Task: estimate the r2SCAN+rVV10 result for a free-standing (100) film of 6 cation layers cut from polar orthorhombic (Pca21) HfO2 (polar axis c, 1×2 cell, bare, doped with 1 La for Hf and 1 F for O per 51 Å² cell, dopants in the middle layers) (remark: not checked against measurements).
Answer: min. La–F dist. 2.53 Å and average bond vector change in regions remote from the dopants 0.06 Å